{"formula": "ZrSiO4", "sg": "I41/amd", "case": "Al on Si's site next to N on O's site", "xc": "PBE0", "remark": "Al_Si–N_O(+6) has rearranged away from the named sites; Al_Si–N_O(+6) may not be converged; Al_Si–N_O(+4) has rearranged away from the named sites", "transition level above valence band (+6/+4) [eV]": 1.33}